hexagonal BN, boron-site vacancy, spin-1/2 center in the 0 charge state, approximate point group C2v, lattice fixed to experiment | PBEsol on HSE06 geometries (remark: may be spin-contaminated) | net spin on all the B atoms 0.03 electrons | net spin on all the N atoms 0.97 electrons
periclase (MgO), titanium–boron complex (Ti$_\text{Mg}$–B$_\text{Mg}$), defect charge 0, electron spin 3/2, point symmetry ~C1 | hybrid DFT (HSE06) (remark: a state with opposed spins is lower; the ground state is unsure) | net spin on all the B atoms 0.67 electrons | net spin on all the Mg atoms 0.12 electrons | net spin on all the O atoms 0.53 electrons | net spin on all the Ti atoms 1.68 electrons